DFT results

According to DFT-PBEsol, TiGe2O6 [C2] (+1.5% uniaxial strain along [001]) has a conduction-band effective mass of 1.39 m0.